DFT results

According to LDA on r2SCAN+rVV10 geometries, a (100) slab in vacuum with 8 cation layers cleaved from bulk rock-salt ZnO (space group Fm-3m) (2×2 slab model with a 36 Å² cross section, 2 HF added to each of its two faces) (remark: not checked against measurements; sensitive to the arrangement of H) has an absolute electrostatic potential energy difference between the vacuum regions on either side of the slab of 0.01 eV.

According to LDA on r2SCAN+rVV10 geometries, a free-standing (110) slab of monoclinic (P21/c) Hf0.5Zr0.5O2 with 8 cation layers (1 NH3 adsorbed on each side of the slab per 38 Å² cell, alternating Hf and Zr cation planes) (remark: not checked against measurements; sensitive to the arrangement of H) has an absolute electrostatic potential energy difference between the vacuum regions on either side of the slab of 0.15 eV.

According to r2SCAN+rVV10, a free-standing (100) slab of monoclinic (P21/c) HfO2 with 6 cation layers (both surfaces substituted, each with 1 × (3 O → 2 N) per 27 Å²) (remark: not checked against measurements) has an absolute electrostatic potential energy difference between the vacuum regions on either side of the slab of 0.00 eV.

At the LDA on r2SCAN+rVV10 geometries level, a free-standing (100) film of 6 cation layers cut from non-polar orthorhombic (Pbcn) ZrO2 (indexed on a 5.0 × 5.6 × 5.2 Å cell, with 1 HF taken up on each face per 29 Å² cell) (remark: not checked against measurements; the Pbcn crystal isn't quite a minimum; sensitive to the arrangement of H) shows an absolute electrostatic potential energy difference between the vacuum regions on either side of the slab of 0.00 eV.